Simulation summary

When P on C's site next to Ti on Si's site in 4H-SiC in P63mc (on the quasi-cubic site of C and the quasi-cubic site of Si, net spin 0 μB at charge +1 and 1 μB at charge 0) is calculated with hybrid DFT (HSE06) (remark: such energies were too low in their lab check), the vertical emission energy for radiative capture of an electron by the defect in charge state +1 is 0.42 eV, the E_opt (vertical), electron photoionization to the conduction band from charge 0 is 1.18 eV, the vertical photoluminescence energy for hole capture at charge 0 is 1.96 eV and the vertical optical transition energy for hole ionization at q = +1 is 2.72 eV. We ran HISS on C on O's site next to interstitial H in bixbyite In2O3 in Ia-3 (net spin 0 μB at charge +3 and 1 μB at charge +2, in a metastable form at charge +3) (remark: it has rearranged away from the named sites; one charge is never the lowest (negative U); the host also self-traps holes; such values missed their lab check) and found that its vertical photoluminescence energy for hole capture at charge +2 is 0.45 eV and its vertical optical transition energy for hole ionization at q = +3 is 3.26 eV. When a complex of a P atom occupying a N lattice site and a native Ga interstitial in hexagonal GaN (total magnetic moment 0 μB for q = +3 and 1 μB for q = +2, metastable configuration at q = +2) is calculated with hybrid DFT (HSE06) (remark: one charge is never the lowest (negative U); such energies were too low in their lab check), the vertical emission energy for radiative capture of an electron by the defect in charge state +3 is 0.39 eV, the E_opt (vertical), electron photoionization to the conduction band from charge +2 is 1.66 eV, the vertical photoluminescence energy for hole capture at charge +2 is 1.55 eV and the vertical optical transition energy for hole ionization at q = +3 is 2.82 eV. We ran HISS on a complex of a Sc atom occupying a Hf lattice site and an O vacancy defect in HfZrO4 in Pc, monoclinic (O site, CN = 2 Hf + 1 Zr, ⟨d⟩ = 2.11 Å, M = 0 μB (q = +1) and 1 μB (q = 0)) (remark: such values missed their lab check) and found that its vertical emission energy for radiative capture of an electron by the defect in charge state +1 is 0.59 eV and its E_opt (vertical), electron photoionization to the conduction band from charge 0 is 2.99 eV. When a complex of a Ti atom occupying a Hf lattice site and an interstitial N atom in monoclinic HfO2 in P21/c, monoclinic (N↑ − N↓ equivalent to 1 μB at q = 0 and 0 μB at q = -1) is calculated with HISS (remark: one charge is never the lowest (negative U); the host also self-traps holes; such values missed their lab check), the vertical photoluminescence energy for hole capture at charge -1 is 1.54 eV and the vertical optical transition energy for hole ionization at q = 0 is 4.78 eV. When an interstitial B atom in C in Fd-3m, cubic (N↑ − N↓ equivalent to 1 μB at q = 0 and 0 μB at q = -1) is calculated with DD-r²SCAN (remark: the same atoms are lower as another defect; may be a broken-symmetry spin state; it has rearranged away from the named sites; such values missed their lab check), the vertical emission energy for radiative capture of an electron by the defect in charge state 0 is 2.05 eV, the E_opt (vertical), electron photoionization to the conduction band from charge -1 is 2.90 eV, the vertical photoluminescence energy for hole capture at charge -1 is 2.69 eV and the vertical optical transition energy for hole ionization at q = 0 is 3.53 eV. When a complex of an Al atom occupying a Si lattice site and a Si-on-N antisite defect in β-Si3N4 in P63/m, hexagonal (N site in a shell of 3 Si, mean radius 1.73 Å, charge states +3 and +2 with net moments of 1 μB and 0 μB respectively, the +2 state being metastable) is calculated with HISS (remark: one charge is never the lowest (negative U); such values missed their lab check), the vertical emission energy for radiative capture of an electron by the defect in charge state +3 is 4.12 eV and the vertical optical transition energy for hole ionization at q = +3 is 2.51 eV. We ran HISS on Co on Ti's site in rutile TiO2 in P42/mnm (net spin 4 μB at charge -1 and 3 μB at charge -2) (remark: the spin is unsure; depends on the cell's size; such values missed their lab check) and found that its vertical emission energy for radiative capture of an electron by the defect in charge state -1 is 1.67 eV and its E_opt (vertical), electron photoionization to the conduction band from charge -2 is 3.49 eV. When vanadium (V, which isn't a vacancy) on Al's site in wurtzite AlN in P63mc (net spin 0 μB at charge +2 and 1 μB at charge +1) is calculated with hybrid DFT (HSE06) (remark: such energies were too low in their lab check), the vertical emission energy for radiative capture of an electron by the defect in charge state +2 is 3.45 eV, the E_opt (vertical), electron photoionization to the conduction band from charge +1 is 5.03 eV, the vertical photoluminescence energy for hole capture at charge +1 is 0.56 eV and the vertical optical transition energy for hole ionization at q = +2 is 2.14 eV. When a complex of Ge at a substitutional site and an interstitial N atom in c-Si (total magnetic moment 1 μB for q = 0 and 0 μB for q = -1, metastable configuration at q = 0) is calculated with DD-r²SCAN (remark: such values missed their lab check), the vertical emission energy for radiative capture of an electron by the defect in charge state 0 is 0.67 eV, the E_opt (vertical), electron photoionization to the conduction band from charge -1 is 0.93 eV, the vertical photoluminescence energy for hole capture at charge -1 is 0.21 eV and the vertical optical transition energy for hole ionization at q = 0 is 0.48 eV. When a Ca atom occupying a Ga lattice site in β-Ga2O3 (Ga site, CN = 6 (O), d_avg = 2.00 Å, M = 1 μB (q = 0), 0 μB (q = -1)) is calculated with HISS (remark: such values missed their lab check), the vertical emission energy for radiative capture of an electron by the defect in charge state 0 is 2.49 eV and the E_opt (vertical), electron photoionization to the conduction band from charge -1 is 5.33 eV.